## Cd3STe2 (space group Imm2, #44), -2% biaxial strain in the (001) plane
Stillinger-Weber (force field) results
energy difference ΔE with respect to the unstrained lattice: 5.443 meV per atom
average of the two in-plane principal stresses (tension taken as positive): -1.421 GPa